Simulation summary

C12H11N3O5 (space group P21) | r2SCAN+rVV10 | theoretical band gap 2.29 eV
BaAgCuF6 (space group C2) | r2SCAN+U | net magnetization 0.16 T
Nb4C3S (space group P63/mmc) | DFT-r2SCAN | formation enthalpy -0.78 eV per atom
La2AuO4 (space group Cmce) | DFT-r2SCAN | unscreened free-carrier plasma energy ħω_p 3.20 eV | lowest principal unscreened plasma frequency 0.04 eV | energy of the lowest plasmon mode 1.49 eV | onset of interband transitions 1.77 eV | width of the transparent window on the high-energy side of the plasmon 0.28 eV | percentage of solar radiation absorbed by an opaque slab 70 %
Ba2ZnSbP (space group P21/m) | r2SCAN+rVV10 | occupation n_5p per Sb atom 4.7 | band center ε_5p − E_VBM of occupied Sb states -1.74 eV | occupation n_3p per P atom 4.9 | band center ε_3p − E_VBM of occupied P states -1.53 eV
Y2MgGa9 (space group P4/mmm) | DFT-r2SCAN | formation enthalpy -0.36 eV per atom
Chevrel LiMo6S8 | DFT-r2SCAN | Mo quadrupolar coupling constant C_Q (absolute value) 1.43 MHz | Mo NQR frequency ν_NQR (highest line) 0.396 MHz
Cu6TiGeS8 (space group F-43m) | DFT-r2SCAN | modulus of rigidity (G) 22.7 GPa | Young's modulus 62.5 GPa | Poisson's ratio (μ) 0.38 | mass density 4.33 g/cm³ | inverse volume compressibility 85.9 GPa | elastic anisotropy (universal index) 1.0
La3Au3Al (space group C2/m) | DFT-r2SCAN | bulk resistivity times mean free path along the axis where the product is largest 35.1 ×10⁻¹⁶ Ω m²
Ti4TaB6 (space group Cmmm) | DFT-r2SCAN | elastic constant C11 592 GPa | elastic constant C12 70.1 GPa | elastic constant C13 111 GPa | elastic constant C22 497 GPa | elastic constant C23 130 GPa | elastic constant C33 453 GPa
C11H14ClN3O2S (space group P-1) | r2SCAN+rVV10 | minimum C–Cl interatomic distance 1.73 angstrom | minimum C–S interatomic distance 1.74 angstrom
La6PTe5 (space group C2/m) | r2SCAN+rVV10 | Bader volume averaged over La sites 24.5 Å³ | Bader volume averaged over P sites 33.6 Å³ | Bader volume averaged over Te sites 42.4 Å³
AsTe2 (space group Pnma) | r2SCAN+rVV10 | intraband plasma frequency 5.86 eV | square root of the mean-square Fermi velocity 11.4 ×10⁵ m/s | ρ·λ 16.7 ×10⁻¹⁶ Ω m² | lowest Drude plasma frequency 0.83 eV | ω_p,max 7.28 eV | ρλ product along the best axis 11.1 ×10⁻¹⁶ Ω m²
ZrTi5Ru6 (space group Immm) | DFT-r2SCAN | elastic constant C11 359 GPa | elastic constant C12 119 GPa | elastic constant C13 186 GPa | elastic constant C22 426 GPa | elastic constant C23 117 GPa | elastic constant C33 359 GPa
Pd2CuAl4 (space group P4/mmm) | DFT-r2SCAN | elastic constant C11 229 GPa | elastic constant C12 63.4 GPa | elastic constant C13 119 GPa | elastic constant C33 183 GPa | elastic constant C44 76.6 GPa | elastic constant C66 28.1 GPa
TiPt6Cu5 (space group Cmmm) | DFT-r2SCAN | Re(ε) at 633 nm -2.7 | optical dielectric constant (imaginary part, 633 nm) 27